crystal & symmetry & theory & remark & energy of mixing from AlInN2 and ScInN2 in the P3m1 structure [meV/atom] \\
\hline
trigonal Sc$_2$AlIn$_3$N$_6$ & P31m & WC & doubtful: it includes the strain energy of another functional's geometry & -3.568 \\